DFT results

Ni17Ca5Ge8 (Amm2); GGA-PBE; largest on-site spin moment: 0.000 μB
Al2MgSe4, two-dimensional structure; GGA-PBEsol; average nearest-neighbor distance ⟨dNN⟩: 2.399 Å; separation of the outermost nuclei along the surface normal: 9.596 Å; a: 3.869 Å; ⟨dNN⟩ (Al site, 4-fold coordination): 2.434 Å
Sr2TiSnO6 (P4/mmm), +2.25% shear strain between [001] and [100]; GGA-PBEsol (remark: doubtful); effective mass of electrons: 1.78 m_e
TiRh (P-6m2), on the lattice of TiCo; SCAN; theoretical band gap: 0.00 eV [observed: unstrained TiRh (phase not stated): band gap = 0 eV (a metal, no gap)]
SnSiGe (Cm); r2SCAN meta-GGA; average volume per atom: 25.5 A^3/atom
copper cobalt sulfide (CuCo2S4) (Fd-3m), biaxial ε∥ = +1.6%, (001) plane; GGA-PBE; density: 4.749 g/cm³; average nearest-neighbor distance ⟨dNN⟩: 2.257 Å; minimum first-shell distance around S: 2.252 Å; distance from S to its farthest first-shell neighbor: 2.285 Å; lattice strain Δd/d0 of the (001) planes: -1.483 % [observed: unstrained CuCo2S4 (carrollite, Fd-3m): density = 4.84 g/cm³]
GaSc2YN4 (C2/m), ε_[001] = -2.4%, uniaxial; GGA-PBEsol (remark: doubtful: the gap is so narrow that the bands may be inverted); effective mass of electrons: 0.19 m_e
AlGaNSb (Pmm2); PET-OMat-S (machine-learned potential); modulus of rigidity (Hill average): 25.12 GPa; Young's modulus (Voigt–Reuss–Hill average): 66.97 GPa; Poisson's ratio (Voigt–Reuss–Hill average): 0.333; isotropic aggregate VP: 4.442 km/s; shear sound speed (polycrystalline): 2.223 km/s; θD from elastic constants: 278.3 K
ordered Mg0.25Zn0.75S (P3m1); GGA-PBEsol (remark: without LO-TO splitting); highest optical phonon frequency at Γ: 389 cm⁻¹
aluminium (Al), ε_[111] = +2%, uniaxial; revPBE; electronic density of states near the Fermi level (within about 0.2 eV): 0.389 states/eV per atom; avg. Fermi velocity vF: 15.20 10⁵ m/s
SnSi11 (C222), pressurized to 12 GPa; r2SCAN meta-GGA; electronic density of states near the Fermi level (within about 0.4 eV): 0.324 states/eV per atom
ordered WSi1.5Ge0.5 (Amm2); GGA-PBEsol; ΔHf: -0.32 eV atom⁻¹
Ba3SnTi2O9 (P4/mmm); PBE0; theoretical band gap: 3.82 eV
SnOsSe (Pmn2_1); GGA-PBEsol; lowest zone-centre optic mode frequency (negative when imaginary): 83.70 cm⁻¹
CdTlAg4La2 (P4/mmm); PET-MAD-S 1.6 (machine-learned potential); average volume per atom: 23.5 A^3/atom
Si5C3 (Cm), strained +2.25% in shear between [001] and [010]; GGA-PBEsol; theoretical band gap: 0.00 eV
Sn4As (I4/mmm); AM05; ΔHf: 0.04 eV atom⁻¹
ordered In0.5Ga0.25Al0.25P (Cm), biaxial ε∥ = -1%, (001) plane; GGA-PBEsol; lowest zone-centre optic mode frequency (negative when imaginary): 53.83 cm⁻¹
Sn2Cu3Au3 (Amm2); PET-OMat-S (machine-learned potential); ΔHf: -0.02 eV atom⁻¹
Bi2YO4Cl (P4/mmm), +2.25% axial strain along [001] at fixed cross-section; revTPSS; reciprocal of the direction-averaged inverse hole effective mass: 0.963 m_e; total energy per atom referenced to zero strain: 1.909 meV/atom; axial stress under uniaxial loading (tensile positive): 1.840 GPa
SnFe4Hf2C (P4/mmm); GGA-PBEsol (remark: doubtful); electronic density of states near the Fermi level (within about 0.2 eV): 0.235 states/eV per atom
ordered Ga0.6Al0.4P (R3m), lattice parameters set to Ga3Al2As5 values; GGA-PBE; average nearest-neighbor distance ⟨dNN⟩: 2.484 Å; ⟨dNN⟩ (P site, 4-fold coordination): 2.486 Å
Al2SeS (P3m1), +1.5% biaxial strain in the (0001) plane; PET-OMAD-S+D3(BJ) (machine-learned potential); total energy per atom referenced to zero strain: 3.493 meV/atom; average in-plane stress (tensile positive): 1.670 GPa
ordered Ga0.5Al0.5N (P3m1), biaxial ε∥ = +1%, (11-20) plane; SevenNet-0 (machine-learned potential); total energy per atom referenced to zero strain: 2.405 meV/atom; average in-plane stress (tensile positive): 3.443 GPa